Relaxed structures from a DFT study of Fe on Ge's site at the Lomer edge dislocation in Ge (Fd-3m)

They can include metastable forms and reference structures, such as a clean host or a free molecule. Learned potentials proposed many of the starting structures, and made any amorphous part.

The defect in the dipole's cell (FeGe559, net moment 4 μB), relaxed in r2SCAN:
560
Lattice="19.962 -20.1924 -2.0262 19.9653 20.1924 1.9898 0 0 16.0607" pbc="T T T"
Ge 20.047 -18.033 -0.019
Ge 22.15 -16.588 -0.022
Ge 18.17 -16.546 -0.019
Ge 20.489 -12.264 -0.02
Ge 24.499 -12.266 -0.025
Ge 16.588 -12.203 -0.015
Ge 12.66 -12.082 -0.012
Ge 10.642 -10.765 -0.009
Ge 14.664 -10.756 -0.013
Ge 18.56 -10.783 -0.016
Ge 22.498 -10.813 -0.023
Ge 26.568 -10.843 -0.026
Ge 8.645 -6.777 -0.007
Ge 12.643 -6.767 -0.011
Ge 16.531 -6.58 -0.004
Ge 20.399 -6.475 -0.017
Ge 24.434 -6.446 -0.025
Ge 28.57 -6.314 -0.033
Ge 32.664 -6.307 -0.031
Ge 10.641 -5.476 -0.009
Ge 6.781 -5.269 -0.007
Ge 14.508 -5.256 -0.011
Ge 18.373 -5.02 -0.004
Ge 22.342 -5.022 -0.019
Ge 26.418 -4.966 -0.032
Ge 34.822 -4.956 -0.032
Ge 30.616 -4.775 -0.031
Ge 9.394 -1.312 -0.01
Ge 11.886 -1.31 -0.011
Ge 5.634 -0.823 -0.004
Ge 15.649 -0.809 -0.018
Ge 1.605 -0.747 -0.003
Ge 19.695 -0.735 -0.028
Ge 23.73 -0.706 -0.002
Ge 37.495 -0.691 -0.036
Ge 27.836 -0.557 -0.023
Ge 33.392 -0.552 -0.032
Ge 19.685 -19.442 1.989
Ge 22.332 -15.153 1.986
Ge 18.354 -15.128 1.989
Ge 20.392 -13.693 1.987
Ge 24.422 -13.734 1.983
Ge 16.518 -13.576 1.992
Ge 10.644 -9.427 1.998
Ge 14.666 -9.413 1.993
Ge 18.563 -9.387 1.991
Ge 22.501 -9.359 1.985
Ge 26.572 -9.339 1.981
Ge 30.611 -9.335 1.978
Ge 8.626 -8.11 2
Ge 12.656 -8.099 1.995
Ge 16.593 -7.964 1.994
Ge 20.491 -7.906 1.989
Ge 24.504 -7.912 1.984
Ge 28.589 -7.827 1.979
Ge 10.645 -4.173 1.998
Ge 6.869 -3.906 2
Ge 14.425 -3.893 1.996
Ge 18.197 -3.581 2.01
Ge 22.186 -3.577 1.985
Ge 26.301 -3.514 1.971
Ge 34.955 -3.494 1.976
Ge 30.621 -3.24 1.976
Ge 8.871 -2.6 1.998
Ge 12.416 -2.596 1.997
Ge 5.191 -2.221 2.003
Ge 16.099 -2.199 1.993
Ge 20.099 -2.086 2.01
Ge 24.134 -2.125 2.004
Ge 37.152 -2.11 1.971
Ge 28.259 -1.978 1.98
Ge 32.984 -1.97 1.975
Ge 8.271 1.973 2.001
Ge 13 1.977 1.993
Ge 4.103 2.114 2.005
Ge 17.159 2.139 1.982
Ge 21.08 2.081 2.036
Ge 25.151 2.186 2.005
Ge 36.062 2.224 1.973
Ge 28.834 2.596 1.981
Ge 32.383 2.604 1.978
Ge 10.634 3.245 1.996
Ge 6.299 3.498 2
Ge 14.963 3.508 1.991
Ge 23.029 3.545 2.027
Ge 19.076 3.624 1.971
Ge 26.82 3.886 1.987
Ge 34.385 3.91 1.976
Ge 30.606 4.174 1.979
Ge 8.618 7.83 1.998
Ge 12.667 7.83 1.995
Ge 16.746 7.923 1.993
Ge 20.762 7.909 1.993
Ge 24.658 7.962 1.991
Ge 28.595 8.099 1.983
Ge 10.644 9.337 1.996
Ge 14.68 9.348 1.994
Ge 18.753 9.364 1.992
Ge 22.69 9.389 1.988
Ge 26.584 9.412 1.987
Ge 24.736 13.579 1.985
Ge 16.832 13.739 1.993
Ge 20.861 13.696 1.99
Ge 22.899 15.131 1.988
Ge 18.922 15.157 1.99
Ge 20.047 -18.033 3.997
Ge 22.151 -16.588 3.993
Ge 18.17 -16.546 3.996
Ge 20.489 -12.264 3.995
Ge 24.499 -12.266 3.991
Ge 16.588 -12.204 3.999
Ge 12.66 -12.082 4.002
Ge 10.642 -10.765 4.004
Ge 14.664 -10.756 4
Ge 18.56 -10.784 3.997
Ge 22.498 -10.813 3.992
Ge 26.568 -10.843 3.989
Ge 8.644 -6.777 4.007
Ge 12.643 -6.767 4.002
Ge 16.527 -6.586 3.999
Ge 20.403 -6.473 3.994
Ge 24.434 -6.442 3.99
Ge 28.568 -6.311 3.988
Ge 32.664 -6.306 3.985
Ge 10.641 -5.476 4.005
Ge 6.78 -5.269 4.008
Ge 14.507 -5.256 4.002
Ge 18.368 -5.029 3.996
Ge 22.344 -5.016 3.993
Ge 26.418 -4.961 3.99
Ge 34.822 -4.956 3.983
Ge 30.616 -4.774 3.987
Ge 9.396 -1.311 4.005
Ge 11.888 -1.309 4.006
Ge 5.634 -0.823 4.011
Ge 15.647 -0.806 3.998
Ge 1.605 -0.747 4.013
Ge 23.698 -0.742 3.994
Ge 37.496 -0.691 3.979
Ge 19.721 -0.582 3.988
Ge 27.853 -0.569 3.99
Ge 33.393 -0.552 3.983
Ge 7.863 0.556 4.009
Ge 13.414 0.566 4.002
Ge 3.76 0.695 4.013
Ge 17.506 0.74 3.997
Fe 21.723 0.773 3.998
Ge 25.604 0.755 3.993
Ge 35.62 0.825 3.981
Ge 29.372 1.306 3.986
Ge 31.862 1.317 3.986
Ge 10.639 4.78 4.005
Ge 6.432 4.961 4.008
Ge 14.843 4.965 4.002
Ge 18.901 5.033 3.999
Ge 22.882 5.019 3.999
Ge 26.743 5.254 3.99
Ge 34.473 5.271 3.984
Ge 30.61 5.476 3.987
Ge 8.588 6.312 4.006
Ge 12.688 6.314 4.004
Ge 16.818 6.458 4.001
Ge 20.854 6.476 3.998
Ge 24.72 6.58 3.994
Ge 28.607 6.766 3.99
Ge 32.608 6.777 3.985
Ge 18.755 10.818 4
Ge 22.693 10.786 3.994
Ge 26.587 10.756 3.992
Ge 14.683 10.851 4.002
Ge 24.665 12.206 3.992
Ge 16.755 12.271 4.001
Ge 20.765 12.268 3.997
Ge 12.672 12.368 4.003
Ge 23.084 16.549 3.995
Ge 19.104 16.592 3.998
Ge 21.208 18.037 3.995
Ge 19.684 -19.442 6.004
Ge 22.332 -15.153 6.001
Ge 18.355 -15.128 6.004
Ge 20.393 -13.693 6.002
Ge 24.422 -13.734 5.998
Ge 16.518 -13.576 6.007
Ge 10.644 -9.428 6.011
Ge 14.666 -9.413 6.006
Ge 18.563 -9.387 6.004
Ge 22.502 -9.359 5.999
Ge 26.572 -9.339 5.997
Ge 30.611 -9.334 5.995
Ge 8.627 -8.11 6.014
Ge 12.656 -8.099 6.009
Ge 16.593 -7.964 6.003
Ge 20.491 -7.906 6
Ge 24.505 -7.912 5.997
Ge 28.589 -7.826 5.997
Ge 10.644 -4.175 6.013
Ge 6.869 -3.908 6.015
Ge 14.424 -3.894 6.008
Ge 18.199 -3.575 5.975
Ge 22.186 -3.575 5.998
Ge 26.302 -3.513 6.009
Ge 34.956 -3.494 5.991
Ge 30.621 -3.239 5.997
Ge 8.87 -2.6 6.013
Ge 12.416 -2.597 6.014
Ge 5.191 -2.222 6.019
Ge 16.098 -2.198 6.005
Ge 20.104 -2.079 5.977
Ge 24.136 -2.125 5.985
Ge 37.152 -2.11 5.987
Ge 28.261 -1.978 5.999
Ge 32.985 -1.97 5.991
Ge 8.271 1.973 6.017
Ge 13.002 1.977 6.011
Ge 4.103 2.114 6.02
Ge 17.162 2.14 6.013
Ge 21.079 2.085 5.953
Ge 25.148 2.186 5.981
Ge 36.062 2.224 5.988
Ge 28.832 2.595 5.992
Ge 32.382 2.605 5.994
Ge 10.635 3.245 6.013
Ge 6.3 3.498 6.016
Ge 14.965 3.508 6.013
Ge 23.027 3.55 5.976
Ge 19.078 3.627 6.028
Ge 26.818 3.886 5.992
Ge 34.384 3.909 5.992
Ge 30.604 4.173 5.993
Ge 8.618 7.831 6.014
Ge 12.667 7.83 6.012
Ge 16.746 7.923 6.009
Ge 20.762 7.909 6.002
Ge 24.658 7.962 5.996
Ge 28.595 8.098 5.996
Ge 10.644 9.338 6.013
Ge 14.68 9.348 6.01
Ge 18.753 9.365 6.007
Ge 22.69 9.389 6.001
Ge 26.585 9.412 5.998
Ge 24.735 13.578 5.999
Ge 16.832 13.739 6.008
Ge 20.861 13.696 6.005
Ge 22.899 15.131 6.003
Ge 18.922 15.157 6.005
Ge 20.047 -18.033 8.012
Ge 22.151 -16.588 8.009
Ge 18.171 -16.546 8.012
Ge 20.489 -12.264 8.01
Ge 24.499 -12.266 8.006
Ge 16.588 -12.203 8.014
Ge 12.66 -12.082 8.016
Ge 10.642 -10.766 8.018
Ge 14.664 -10.756 8.013
Ge 18.56 -10.783 8.011
Ge 22.498 -10.813 8.006
Ge 26.568 -10.843 8.004
Ge 8.643 -6.781 8.024
Ge 12.643 -6.768 8.016
Ge 16.532 -6.578 8
Ge 20.399 -6.474 8.004
Ge 24.434 -6.445 8.005
Ge 28.57 -6.313 8.009
Ge 32.664 -6.305 8.001
Ge 10.64 -5.478 8.021
Ge 6.781 -5.27 8.023
Ge 14.508 -5.255 8.016
Ge 18.374 -5.016 7.992
Ge 22.342 -5.021 8.003
Ge 26.418 -4.966 8.012
Ge 34.822 -4.956 7.999
Ge 30.616 -4.774 8.003
Ge 9.394 -1.312 8.021
Ge 11.886 -1.309 8.022
Ge 5.634 -0.823 8.027
Ge 15.65 -0.808 8.015
Ge 1.605 -0.747 8.028
Ge 19.697 -0.732 8.016
Ge 23.73 -0.704 7.99
Ge 37.495 -0.691 7.994
Ge 27.836 -0.558 8.003
Ge 33.392 -0.552 7.998
Ge 7.862 0.556 8.024
Ge 13.417 0.56 8.017
Ge 3.759 0.695 8.028
Ge 17.529 0.705 8.008
Ge 21.577 0.772 8.007
Ge 25.604 0.815 8.004
Ge 35.62 0.826 7.996
Ge 29.366 1.312 8.002
Ge 31.858 1.315 8.001
Ge 10.639 4.779 8.022
Ge 6.432 4.961 8.024
Ge 14.844 4.966 8.021
Ge 22.878 5.012 7.989
Ge 18.897 5.053 8.028
Ge 26.743 5.252 7.999
Ge 34.473 5.271 7.999
Ge 30.61 5.476 8
Ge 8.589 6.312 8.022
Ge 12.688 6.313 8.021
Ge 16.811 6.466 8.023
Ge 20.858 6.48 8.011
Ge 24.718 6.576 7.993
Ge 28.606 6.765 8.002
Ge 32.607 6.777 7.998
Ge 18.755 10.819 8.014
Ge 22.693 10.786 8.007
Ge 26.588 10.756 8.005
Ge 14.683 10.851 8.018
Ge 24.665 12.206 8.007
Ge 16.755 12.271 8.016
Ge 20.766 12.268 8.012
Ge 12.673 12.369 8.019
Ge 23.084 16.548 8.011
Ge 19.104 16.592 8.014
Ge 21.208 18.036 8.01
Ge 19.684 -19.442 10.02
Ge 22.332 -15.153 10.017
Ge 18.355 -15.127 10.02
Ge 20.393 -13.692 10.017
Ge 24.422 -13.734 10.013
Ge 16.519 -13.574 10.022
Ge 10.643 -9.43 10.027
Ge 14.668 -9.409 10.016
Ge 18.562 -9.386 10.018
Ge 22.5 -9.359 10.013
Ge 26.572 -9.339 10.012
Ge 30.611 -9.335 10.012
Ge 8.623 -8.116 10.03
Ge 12.655 -8.099 10.025
Ge 16.596 -7.957 10.012
Ge 20.49 -7.905 10.014
Ge 24.503 -7.913 10.012
Ge 28.589 -7.828 10.013
Ge 10.64 -4.176 10.028
Ge 6.867 -3.908 10.03
Ge 14.418 -3.896 10.025
Ge 18.172 -3.626 10.015
Ge 22.159 -3.594 10.014
Ge 26.274 -3.494 10.011
Ge 34.954 -3.493 10.006
Ge 30.613 -3.237 10.01
Ge 8.868 -2.6 10.028
Ge 12.411 -2.6 10.028
Ge 5.19 -2.222 10.034
Ge 16.095 -2.209 10.02
Ge 20.054 -2.148 10.019
Ge 24.075 -2.106 10.011
Ge 37.151 -2.11 10.002
Ge 28.243 -1.969 10.012
Ge 32.982 -1.968 10.006
Ge 8.272 1.972 10.032
Ge 13.01 1.974 10.025
Ge 4.103 2.114 10.035
Ge 17.181 2.115 10.02
Ge 21.202 2.155 10.027
Ge 25.158 2.212 10.012
Ge 36.063 2.224 10.004
Ge 28.84 2.602 10.009
Ge 32.385 2.602 10.009
Ge 10.639 3.242 10.028
Ge 6.3 3.498 10.031
Ge 14.981 3.498 10.025
Ge 19.096 3.605 10.023
Ge 23.081 3.633 10.021
Ge 26.833 3.899 10.011
Ge 34.385 3.91 10.007
Ge 30.612 4.177 10.01
Ge 8.618 7.831 10.03
Ge 12.668 7.831 10.029
Ge 16.744 7.928 10.028
Ge 20.765 7.912 10.018
Ge 24.656 7.957 10.005
Ge 28.595 8.097 10.009
Ge 10.644 9.338 10.029
Ge 14.678 9.351 10.028
Ge 18.753 9.365 10.022
Ge 22.693 9.39 10.015
Ge 26.583 9.409 10.008
Ge 24.736 13.577 10.015
Ge 16.832 13.739 10.024
Ge 20.862 13.696 10.02
Ge 22.9 15.13 10.018
Ge 18.923 15.157 10.021
Ge 20.047 -18.033 12.027
Ge 22.151 -16.588 12.024
Ge 18.17 -16.546 12.027
Ge 20.488 -12.262 12.025
Ge 24.498 -12.265 12.021
Ge 16.588 -12.201 12.029
Ge 12.663 -12.077 12.033
Ge 10.643 -10.764 12.037
Ge 18.56 -10.78 12.027
Ge 22.497 -10.812 12.022
Ge 26.568 -10.844 12.019
Ge 14.669 -10.747 12.03
Ge 8.64 -6.782 12.037
Ge 12.64 -6.768 12.033
Ge 16.519 -6.598 12.028
Ge 20.396 -6.481 12.024
Ge 24.431 -6.447 12.02
Ge 28.561 -6.306 12.018
Ge 32.662 -6.304 12.016
Ge 10.637 -5.479 12.035
Ge 6.779 -5.27 12.038
Ge 14.504 -5.259 12.032
Ge 18.357 -5.047 12.025
Ge 22.339 -5.027 12.023
Ge 26.404 -4.953 12.02
Ge 34.82 -4.956 12.013
Ge 30.612 -4.772 12.017
Ge 9.394 -1.312 12.036
Ge 11.886 -1.31 12.036
Ge 5.633 -0.823 12.041
Ge 15.65 -0.815 12.029
Ge 1.604 -0.747 12.043
Ge 19.687 -0.742 12.025
Ge 23.73 -0.697 12.025
Ge 37.495 -0.691 12.009
Ge 27.834 -0.555 12.02
Ge 33.392 -0.552 12.013
Ge 7.862 0.555 12.039
Ge 13.419 0.558 12.032
Ge 3.759 0.694 12.043
Ge 17.527 0.699 12.027
Ge 21.573 0.745 12.027
Ge 25.605 0.821 12.023
Ge 35.62 0.826 12.011
Ge 29.366 1.313 12.017
Ge 31.859 1.315 12.016
Ge 10.641 4.779 12.035
Ge 6.433 4.961 12.039
Ge 14.851 4.959 12.032
Ge 18.912 5.037 12.029
Ge 22.898 5.054 12.028
Ge 26.748 5.26 12.02
Ge 34.474 5.272 12.015
Ge 30.615 5.48 12.018
Ge 8.59 6.311 12.037
Ge 12.693 6.31 12.034
Ge 16.821 6.457 12.032
Ge 20.858 6.487 12.029
Ge 24.735 6.602 12.025
Ge 28.612 6.769 12.02
Ge 32.611 6.782 12.015
Ge 26.582 10.746 12.023
Ge 18.756 10.818 12.031
Ge 22.695 10.784 12.025
Ge 14.681 10.855 12.033
Ge 24.666 12.204 12.023
Ge 16.755 12.271 12.032
Ge 20.766 12.266 12.027
Ge 12.671 12.37 12.035
Ge 23.083 16.548 12.026
Ge 19.103 16.592 12.029
Ge 21.207 18.037 12.025
Ge 19.684 -19.442 14.034
Ge 22.332 -15.153 14.032
Ge 18.354 -15.127 14.034
Ge 20.392 -13.692 14.032
Ge 24.421 -13.733 14.028
Ge 16.518 -13.574 14.037
Ge 10.644 -9.427 14.044
Ge 14.668 -9.409 14.043
Ge 18.562 -9.386 14.037
Ge 22.5 -9.359 14.031
Ge 26.572 -9.34 14.026
Ge 30.611 -9.336 14.022
Ge 8.626 -8.11 14.047
Ge 12.656 -8.098 14.042
Ge 16.595 -7.958 14.044
Ge 20.49 -7.906 14.035
Ge 24.503 -7.913 14.029
Ge 28.589 -7.828 14.022
Ge 10.639 -4.176 14.042
Ge 6.867 -3.908 14.046
Ge 14.418 -3.897 14.04
Ge 18.171 -3.628 14.034
Ge 22.159 -3.594 14.03
Ge 26.274 -3.495 14.029
Ge 34.953 -3.493 14.021
Ge 30.614 -3.236 14.024
Ge 8.868 -2.6 14.043
Ge 12.411 -2.6 14.042
Ge 5.19 -2.222 14.049
Ge 16.095 -2.21 14.038
Ge 20.052 -2.15 14.03
Ge 24.075 -2.107 14.037
Ge 37.151 -2.11 14.017
Ge 28.243 -1.969 14.028
Ge 32.982 -1.968 14.021
Ge 8.272 1.972 14.046
Ge 13.01 1.974 14.039
Ge 17.181 2.115 14.036
Ge 21.201 2.154 14.026
Ge 25.158 2.21 14.034
Ge 36.063 2.224 14.019
Ge 28.84 2.601 14.025
Ge 32.385 2.602 14.024
Ge 10.639 3.242 14.042
Ge 6.3 3.498 14.046
Ge 14.981 3.498 14.04
Ge 19.095 3.604 14.036
Ge 23.082 3.631 14.037
Ge 26.833 3.899 14.028
Ge 34.385 3.91 14.022
Ge 30.612 4.177 14.025
Ge 8.618 7.83 14.044
Ge 12.669 7.829 14.04
Ge 16.744 7.928 14.035
Ge 20.765 7.911 14.039
Ge 24.656 7.956 14.044
Ge 28.595 8.098 14.029
Ge 10.646 9.335 14.042
Ge 14.679 9.35 14.037
Ge 18.754 9.365 14.039
Ge 22.694 9.39 14.035
Ge 26.584 9.409 14.038
Ge 24.735 13.577 14.03
Ge 16.831 13.739 14.039
Ge 20.861 13.696 14.035
Ge 22.899 15.13 14.033
Ge 18.922 15.157 14.036
Ge 4.103 2.114 14.05
Ge 13.417 0.56 16.047
Ge 17.528 0.704 16.047
Ge 21.576 0.767 16.045
Ge 25.604 0.814 16.043
Ge 35.62 0.826 16.026
Ge 29.367 1.312 16.032
Ge 31.859 1.315 16.032
Ge 10.639 4.779 16.049
Ge 14.844 4.966 16.043
Ge 18.897 5.051 16.031
Ge 26.743 5.252 16.041
Ge 34.473 5.273 16.029
Ge 30.611 5.478 16.033
Ge 12.688 6.313 16.047
Ge 16.812 6.465 16.04
Ge 20.858 6.479 16.048
Ge 28.607 6.766 16.037
Ge 32.609 6.781 16.029
Ge 18.755 10.819 16.046
Ge 22.694 10.787 16.042
Ge 26.588 10.756 16.041
Ge 14.683 10.851 16.047
Ge 24.665 12.206 16.039
Ge 16.754 12.271 16.046
Ge 20.765 12.268 16.042
Ge 12.672 12.368 16.048
Ge 23.083 16.548 16.041
Ge 19.103 16.592 16.044
Ge 21.207 18.037 16.04
Ge 7.862 0.556 16.054
Ge 3.759 0.695 16.058
Ge 6.432 4.961 16.054
Ge 22.877 5.008 16.069
Ge 8.589 6.311 16.051
Ge 24.718 6.574 16.057
